First-principles data

When KAlSiO4 (space group P31c, #159) is calculated with DFT (PBE), the total magnetic moment per atom is 0.0 μB per atom.

When AcCuMgS3 (space group P2_1/m, #11) is calculated with HSEsol, the total magnetic moment per atom is 0.0 μB per atom.

When KAlTe2 (space group P2_12_12_1, #19) is calculated with HSEsol, the total magnetic moment per atom is 0.0 μB per atom.

We ran r2SCAN meta-GGA on FeCr3O4(OH)4 (space group Cm, #8) and found that its total magnetic moment per atom is 0.2 μB per atom.

When KAu2In (space group Cmcm) is calculated with r2SCAN meta-GGA, the total magnetic moment per atom is 0.0 μB per atom.

When K3Cr4F12 (space group R-3m, #166) is calculated with r2SCAN+U+rVV10, the total magnetic moment per atom is 0.8 μB per atom.

We ran r2SCAN+D4 on GeTe (space group P63/mmc) and found that its total magnetic moment per atom is 0.0 μB per atom.

We ran HSE06 hybrid DFT on Ra2BaPoO6 (space group Fm-3m, #225) and found that its total magnetic moment per atom is 0.0 μB per atom.

We ran r2SCAN+rVV10 on Lu2CI2 (space group P-3m1, #164) and found that its total magnetic moment per atom is 0.0 μB per atom.

When FeGa2 (space group P42/mmc) is calculated with r2SCAN meta-GGA, the total magnetic moment per atom is 0.0 μB per atom.

We ran r2SCAN meta-GGA on TaB2 (space group R-3m, #166) and found that its total magnetic moment per atom is 0.0 μB per atom.

We ran r2SCAN meta-GGA on YCu3(OH)6Cl3 (space group P-3m1, #164) and found that its total magnetic moment per atom is 0.0 μB per atom.

When MgMnRh2 (space group Fm-3m, #225) is calculated with r2SCAN meta-GGA, the total magnetic moment per atom is 0.0 μB per atom.

We ran r2SCAN meta-GGA on Th2IrS (space group R-3m, #166) and found that its total magnetic moment per atom is 0.0 μB per atom.

We ran r2SCAN meta-GGA on LiCo3Rh4 (space group Im-3m) and found that its total magnetic moment per atom is 1.4 μB per atom.

We ran r2SCANh on BC8N (space group R3m, #160) and found that its total magnetic moment per atom is 0.0 μB per atom.

We ran DFT (PBE) on CsCr3Se3 (space group P63/m) and found that its total magnetic moment per atom is 0.0 μB per atom.

When AuAlO3 (space group C2/m, #12) is calculated with r2SCAN+rVV10, the total magnetic moment per atom is 0.0 μB per atom.

When Sr2Br3 (space group P6_3mc, #186) is calculated with r2SCAN meta-GGA, the total magnetic moment per atom is 0.0 μB per atom.

When Pb6As2S11 (space group P-3, #147) is calculated with r2SCAN meta-GGA, the total magnetic moment per atom is 0.0 μB per atom.

We ran r2SCAN meta-GGA on Gd2Fe2SiC (space group Immm, #71) and found that its total magnetic moment per atom is 0.0 μB per atom.

When ferroelectric CsH2PO4 is calculated with r2SCAN+rVV10, the total magnetic moment per atom is 0.0 μB per atom.

We ran r2SCAN meta-GGA on LiAg (space group C2/m, #12) and found that its total magnetic moment per atom is 0.0 μB per atom.

We ran r2SCAN meta-GGA on RbBiF6 (space group Fm-3m, #225) and found that its total magnetic moment per atom is 0.0 μB per atom.

When Li8Sr2Ga9 (space group R3m, #160) is calculated with r2SCAN meta-GGA, the total magnetic moment per atom is 0.0 μB per atom.

We ran HSE06 hybrid DFT on CaPoF6 (space group P-1) and found that its total magnetic moment per atom is 0.0 μB per atom.

We ran DFT (PBE) on cubic MnZrF6 (space group Fm-3m, #225) and found that its total magnetic moment per atom is 0.0 μB per atom.

When CePtSn (space group Pnma) is calculated with r2SCAN meta-GGA, the total magnetic moment per atom is 0.0 μB per atom.

We ran r2SCAN+U on Li2CoCrO4 (space group Imma) and found that its total magnetic moment per atom is 0.0 μB per atom.

We ran DFT (PBE) on ScAg2In (space group Fm-3m, #225) and found that its total magnetic moment per atom is 0.0 μB per atom.

When KMnBr3 (space group Pnma, #62) is calculated with r2SCAN+U (remark: the magnetic order is undecided), the total magnetic moment per atom is 0.0 μB per atom.

When BaFeRhAs2 (space group I-4m2, #119) is calculated with r2SCAN meta-GGA, the total magnetic moment per atom is 0.0 μB per atom.